Calculated properties

HSE06 defect energies in mass action predicts that the 4H polytype of SiC containing 10^18 Al dopant atoms/cm³ after growth at 1400 °C with anion share 1 has a log10 of the holes per cm³ of 17.05 and a supersaturation of -0.680 eV.

VASP (PBEsol) gives ZnTe incorporating 10% CdTe and 10^17.9 phosphorus atoms per cm³, grown at 950 °C with anion share 0.48 under a hydrogen pressure of 10^−1 bar and subsequently heat-treated at 400 °C a log10 of the holes per cm³ of 18.70, an acceptor level of 0.0452 eV, a log10 of the compensating charge per cm³ of 13.47 and a supersaturation of -0.814 eV.

VASP (PBEsol) gives SnS with Tl impurities at 10^19.2 cm⁻³, grown at 450 °C under conditions corresponding to 0.5 on a scale from anion-poor (0) to anion-rich (1) a log10 of the holes per cm³ of 19.21 and a log10 of the compensating charge per cm³ of 13.57.

Our DFT code (r2SCAN) predicts that SnSe with Na impurities at 10^19.5 cm⁻³, grown at 590 °C under conditions corresponding to 1 on a scale from anion-poor (0) to anion-rich (1) has a log10 of the holes per cm³ of 20.22, a log10 of the compensating charge per cm³ of 14.91, a log10 of the solubility per cm³ of 20.52 and a supersaturation of -0.273 eV.